DFT-PBEsol run on ordered Ge0.25Si0.75O2 (space group Immm, No. 71) finished: a = 5.465 Å, b lattice parameter = 5.994 Å, unit-cell edge length c = 6.042 Å, mass density = 4.779 g/cm^3, mean nearest-neighbor separation = 1.779 Å
DFT-PBEsol run on Ti5VO10 (space group Amm2, No. 38), biaxial ε_∥ = +3%, (001) plane finished: a = 10.13 Å, b lattice parameter = 3.896 Å, unit-cell edge length c = 9.273 Å, mass density = 4.087 g/cm^3, mean nearest-neighbor separation = 1.939 Å, shortest bond length from V to its first coordination sphere = 1.947 Å
DFT-PBE run on Hf2WTiO8 (space group C2/m, No. 12) finished: a = 9.639 Å, b lattice parameter = 6.233 Å, unit-cell edge length c = 4.800 Å, mass density = 8.254 g/cm^3, mean nearest-neighbor separation = 2.019 Å, lattice angle β of the conventional cell = 90.82 degrees
DFT-PBE run on Ta3W2C5 (space group Immm, No. 71), biaxial ε_∥ = -0.5%, (001) plane finished: a = 3.111 Å, b lattice parameter = 4.411 Å, unit-cell edge length c = 15.79 Å, mass density = 14.87 g/cm^3, mean nearest-neighbor separation = 2.203 Å, shortest bond length from W to its first coordination sphere = 2.198 Å
DFT-PBEsol run on Al2Cu (space group C2/m, No. 12) finished: a = 8.627 Å, b lattice parameter = 2.823 Å, unit-cell edge length c = 7.632 Å, mass density = 4.548 g/cm^3, mean nearest-neighbor separation = 2.619 Å, lattice angle β of the conventional cell = 112.6 degrees [experiment: Al2Cu (I4/mcm): density = 4.35 g/cm³]
DFT-PBEsol run on CdMnSSe (space group Cm, No. 8) finished: a = 6.996 Å, b lattice parameter = 4.111 Å, unit-cell edge length c = 6.713 Å, mass density = 4.788 g/cm^3, mean nearest-neighbor separation = 2.422 Å, lattice angle β of the conventional cell = 90.77 degrees
DFT-PBEsol run on Ru3AuAlB7 (space group Pm, No. 6), biaxial ε_∥ = +1%, (001) plane finished: a = 4.069 Å, b lattice parameter = 2.944 Å, unit-cell edge length c = 10.16 Å, mass density = 8.257 g/cm^3, mean nearest-neighbor separation = 1.989 Å, shortest bond length from B to its first coordination sphere = 1.768 Å
DFT-PBEsol run on Ti2Ru4IrAl3 (space group P4mm), -2.4% biaxial strain in the (001) plane finished: a = 2.943 Å, unit-cell edge length c = 15.26 Å, mass density = 9.712 g/cm^3, mean nearest-neighbor separation = 2.562 Å, shortest bond length from Ru to its first coordination sphere = 2.538 Å, d_max from Ru to its first coordination shell = 2.600 Å